Simulation summary

1. HfZrCrN3 (space group P3m1, #156), neutral interstitial H (H(i)), 24-atom cell, from the pure elements: DFT (LDA) (remark: doubtful: it includes the strain energy of another functional's geometry) formation energy 1.01 eV
2. BeSO4 (space group I-4), neutral F interstitial, 30-atom cell, from the pure elements: PBEsol+D3 (remark: doubtful: it includes the strain energy of another functional's geometry) formation energy 0.52 eV
3. AuTl2 (space group I4/mcm, #140), neutral interstitial C (C(i)), 24-atom cell, Tl-rich: DFT (r2SCAN) formation energy 3.60 eV
4. wurtzite magnesium oxide (space group P63mc, #186), neutral interstitial Mg (Mg(i)), 36-atom cell, Mg-rich: MACE-MPA-0 (machine-learned potential) formation energy 3.18 eV